First-principles data

[HSE06 (partly with r²SCAN force constants) + T-matrix and Boltzmann transport] periclase (magnesium oxide), substitutional bromine on the oxygen site (Br_O), charge +1, no free-carrier scattering, 1e20 defects/cm³, 300 K, relaxation-time approximation (remark: the same calculation in r2SCAN missed its lab check on dopants that give free carriers; the defect's scattering is probably a little low): phonon frequency (below which 50% of the heat is carried) = 5.5 THz, phonon mean free path (below which 50% of the heat is carried) = 31 nm
[r²SCAN+rVV10] Ru(acac)3 adsorbed on hydroxylated monoclinic ZrO2(-111), with 4.5 bridging OH per nm², coverage 0.56 per nm², intact (remark: partly dissociated, with a bond stretched by over 18%; a bond of the surface opens): shortest bond from adsorbate O to surface Zr = 2.33 Å, shortest bond from adsorbate Ru to surface O = 2.06 Å, shortest hydrogen bond (O-H···O, from the surface's H to the acceptor) = 1.96 Å, largest change in Ru-O bond length on adsorption = 2.087 Å, largest change in C-O bond length on adsorption = 0.012 Å
[DD-r²SCAN] α-germanium, fluorine interstitial (Fᵢ), in its lowest form at each charge: isotropic principal value of the elastic dipole (positive if it expands the crystal) (charge -1, Fermi level at the valence band top) = 2.9 eV
[LAK on r²SCAN geometries] amorphous 1:3:6 indium-gallium-zinc oxide, Zn atom (bonded to 4 O; 3.78 Å from the defect) at an O vacancy (charge 0; the missing O was bonded to 1 In, 1 Ga and 2 Zn; nearest metals Ga at 1.7 Å, Zn at 1.7 Å, Zn at 1.9 Å, In at 2.8 Å and Ga at 3.5 Å) (remark: such values missed their lab check; a learned potential made the glass): quadrupole coupling C_Q of ⁶⁷Zn = 17.0 MHz
[transition-state theory on optB88-vdW//r²SCAN+rVV10] amorphous HfO₂ with 6.7 OH/nm², reaction [C5H9O2]* + Hf(NMe2)4 → NMe2* + [C5H9O2]Hf(NMe2)3* (Hf(NMe2)4 = tetrakis(dimethylamido)hafnium) at a full inhibitor layer of pivalic acid (bound by tBuCOOH + OH* → C5H9O2* + H2O; 3.3 per nm²), less one molecule per cell,, 1.19 nm² cell, gas at 10 Pa (remark: not checked against measurements; from a constrained structure, not a true saddle; in the adsorbed product the ligand only bridges to the surface; one patch of a glass that a learned potential made; the product can fall back, so it assumes a further step that takes 1 s; with estimated vibrations): log10 of the net rate per site in s⁻¹, ignoring competing reactions (150 °C) = -14.0, log10 of the net rate per site in s⁻¹, ignoring competing reactions (250 °C) = -15.1, log10 of the net rate per site in s⁻¹, ignoring competing reactions (350 °C) = -16.0
[PBEsol + non-self-consistent spin-orbit coupling on rescaled r²SCAN geometries] Ir (iridium) in Fm-3m, No. 225, free-standing 1.09 nm thick (110) film, 8 atomic layers, with 9.5 H atoms/nm² adsorbed in an ordered layer on the top face, 300 K, current along [1-10] (remark: not checked against measurements): ballistic conductance per width = 20.9 G₀/nm, ballistic conductance per cross-sectional area = 1.50 ×10¹⁵ S/m², ratio to the bulk's ballistic conductance per area = 0.771, ratio to the bulk's conductivity (at the same constant relaxation time) = 0.509
[PBEsol on HSE06 geometries] 4H-silicon carbide, arsenic-vacancy pair (As_Si–V_C), 4H polytype, charge +2, spin 1/2, on the hexagonal site of C and the hexagonal site of Si, about C3v symmetry, nucleus: C with 3 Si at 1.89 to 1.90 Å and 1 As at 1.95 Å, 1.95 Å from the atom with the most spin, mean of 3 alike: isotropic ¹³C hyperfine coupling a = 13.3 MHz, axial ¹³C hyperfine coupling b (A∥ = a + 2b) = 5.06 MHz, net spin on the atom (in its Voronoi cell) = 0.049 electrons
[ωB97X-D3(BJ)] gaseous ScOF⁻, doublet, anion of: fluorooxoscandium: harmonic wavenumber (mode 1 of 3 in ascending order) = 206 cm-1, harmonic wavenumber (mode 2 of 3 in ascending order) = 545 cm-1, harmonic wavenumber (mode 3 of 3 in ascending order) = 917 cm-1
[RPBE] Hg₂Sr in P6/mmm, No. 191 (remark: the lattice has imaginary phonons at 295 K in one or more functionals): lattice constant a = 5.197 Å, lattice constant c = 4.086 Å; vs measured: a = 4.929, c = 3.869 Å (AlB2 type)
[B2GP-PLYP-D3(BJ)//ωB97X-D3(BJ)] SnF + O⁺ + 2e⁻ channel in the electron ionization of gas-phase SnOF (remark: not checked against measurements): thermochemical threshold energy at 0 K = 17.01 eV
[ωB97X-D3(BJ)] gaseous Se(CF3)2, name: bis(trifluoromethyl)selenium: zero-point energy = 0.794 eV
[r²SCAN + T-matrix and Boltzmann transport] ZB gallium arsenide, substitutional magnesium on the gallium site (Mg_Ga), charge -1, no free-carrier scattering, 1e20 defects/cm³ (remark: this method missed its lab check on dopants that give free carriers; the defect's scattering is probably a little low): lattice thermal conductivity at 300 K (with only the defect's force-constant change) = 31.0 W/(m K)